First-principles data

Sb2 Se2 Te1 in #12 / PET-OMat-S+D3(BJ) (machine-learned potential) / formation enthalpy -0.2 eV/atom
C1 S4 Sc8 in #166, neutral C_i defect, relative to the pure elements, supercell of 26 atoms / DFT-HSE06 (remark: doubtful: it includes the strain energy of another functional's geometry) / defect formation energy -2.2 eV
4H-Ag in P63/mmc, (10-11) surface, 6.6 Å film / DFT-PBEsol / specific surface energy 1.1 J m⁻²; vs experiment: Ag (Fm-3m): mean surface energy = 1.14 J/m² (crystal-vapour)
Au1 Y3 Zn2 in #164, (11-20) surface, 7.5 Å thin film / DFT-r2SCAN / DOS within ~0.2 eV of EF 0.946 states/eV per atom
orthorhombic perovskite calcium zirconium trioxide, Ta_Ca defect, substituted fraction x = 1/8 / HISS / theoretical width of the largest electronic gap close to EF 4.175 eV / theoretical electronic gap between occupied and empty levels 2.108 eV / total spin magnetic moment of the cell 1 Bohr magnetons / largest local magnetic moment (spin contribution) 0.490 Bohr magnetons
Cd1 S4 Yb2 in #141, In_Cd defect, substituted fraction x = 1/4 / r2SCAN+SOC / DOS within ~0.4 eV of EF 2.642 states/eV per atom
Hf2 Si2 W1 in #127 / DFT-PBEsol / c33 276.2 GPa / c44 152.6 GPa / Poisson's ratio νH in the Hill approximation 0.228 / polycrystalline longitudinal sound velocity 5.455 km/s / polycrystalline transverse sound velocity 3.239 km/s / θD from the mean sound velocity 421.4 K
Mg1 O4 Ru1 in #30, neutral Vac_Mg defect, relative to the pure elements, supercell of 24 atoms / DFT-HSE06 (remark: doubtful: it includes the strain energy of another functional's geometry) / defect formation energy 6.5 eV